Crystal  Symmetry  System  Theory  Remark  Surface formation energy [J/m^2]
(100) ZrCo4Ge6 surface  I-42m, no. 121  film thickness 9.2 Å  PET-OMat-S (machine-learned potential)  -  1.57
(100) CsKPdH4 surface  I-4m2, no. 119  film thickness 15.2 Å  SCAN+rVV10  doubtful: it includes the strain energy of another functional's geometry  0.19
(110) CsCl-type VRu surface  -  film thickness 10.5 Å  hybrid DFT (HSE06)  doubtful: it includes the strain energy of another functional's geometry  2.37
(010) TiTaW2 surface  Imm2, no. 44  film thickness 4.5 Å  PET-OMat-S (machine-learned potential)  -  2.46
(001) Ba2NiO4 surface  I4/mmm, no. 139  film thickness 12.9 Å  WC  doubtful: it includes the strain energy of another functional's geometry  0.36
(100) MgLaGa2Al surface  I-4m2, no. 119  film thickness 4.3 Å  DFT-LDA  doubtful: it includes the strain energy of another functional's geometry  1.14
(010) Sc6SbSe5 surface  C2/m, no. 12  film thickness 5.8 Å  hybrid DFT (HSE06)  doubtful: it includes the strain energy of another functional's geometry  0.88
Sc2InAlN4  P4mm  (110) surface, 4.5 Å film  r2SCAN+D3(BJ)  -  1.33
InAl4P2As3  Imm2  (100) surface, 8.0 Å film  DFT (PBEsol)  -  0.79
(11-20) Cd2STe surface  R3m, no. 160  film thickness 8.7 Å  DFT (PBEsol)  -  0.25
Zr3Sn  Pm-3m  (111) surface, 15.3 Å film  DFT (PBEsol)  -  1.52
Ti2NiAs  P21/m  (010) surface, 5.4 Å film  DFT (r2SCAN)  -  2.04
(001) CaPdIn2 surface  Cmcm, no. 63  film thickness 3.9 Å  vdW-DF3-opt1  doubtful: it includes the strain energy of another functional's geometry  1.17
(100) Fe2RhAu surface  I4/mmm, no. 139  film thickness 7.6 Å  AM05  doubtful: it includes the strain energy of another functional's geometry  2.39
Ni2ZrGe2  I4/mmm  (100) surface, 5.7 Å film  DFT (PBEsol)  -  2.07
(010) PtAuAg2 surface  C2/m, no. 12  film thickness 7.1 Å  DFT (PBEsol)  -  1.44
(10-10) Mg2Ga surface  R32, no. 155  film thickness 7.7 Å  hybrid DFT (HSE06)  doubtful: it includes the strain energy of another functional's geometry  0.68
(110) MgSc2Fe surface  P4/mmm, no. 123  film thickness 6.6 Å  hybrid DFT (HSE06)  doubtful: it includes the strain energy of another functional's geometry  1.73
CaLaAuZn  F-43m  (110) surface, 7.7 Å film  PET-OMAD-S (machine-learned potential)  -  0.71
Pt2Ni2Cu5Al  C2  (100) surface, 8.4 Å film  SevenNet-l3i5 (machine-learned potential)  -  1.46
Mn4Co3Ni  P4/mmm  (110) surface, 4.0 Å film  hybrid DFT (HSE06)  doubtful: it includes the strain energy of another functional's geometry  1.40
(100) InAl2P2Sb surface  I-4m2, no. 119  film thickness 6.2 Å  sX-LDA  doubtful: it includes the strain energy of another functional's geometry  0.88
(11-20) Ni3GeSi surface  P-6m2, no. 187  film thickness 9.5 Å  SevenNet-0 (machine-learned potential)  -  1.23
(001) Sr3In2P4 surface  Pnnm, no. 58  film thickness 8.6 Å  DFT-LDA  doubtful: it includes the strain energy of another functional's geometry  0.90
Pb4SSeTe2  C2/m  (010) surface, 11.0 Å film  DFT (r2SCAN)  -  0.43
(100) RhNi surface  I4_1/amd, no. 141  film thickness 9.0 Å  PET-OMat-S (machine-learned potential)  -  2.32
(110) Co3GaAl2 surface  P4/mmm, no. 123  film thickness 4.0 Å  hybrid DFT (HSE06)  doubtful: it includes the strain energy of another functional's geometry  1.34
VMo4Ir5  P4/mmm  (101) surface, 10.8 Å film  SevenNet-0 (machine-learned potential)  -  2.81
(10-10) C14 TiZn2 surface  -  film thickness 8.6 Å  hybrid DFT (HSE06)  doubtful: it includes the strain energy of another functional's geometry  1.63
(100) RhPd8 surface  I4/mmm, no. 139  film thickness 8.2 Å  DFT (r2SCAN)  -  1.85
(10-11) RhPt4 surface  R-3m, no. 166  film thickness 4.8 Å  r2SCAN+rVV10+SOC  doubtful: it includes the strain energy of another functional's geometry  2.39
(100) Cs2MoOBr5 surface  I4mm, no. 107  film thickness 11.2 Å  r2SCAN+D3(BJ)  doubtful: it includes the strain energy of another functional's geometry  0.16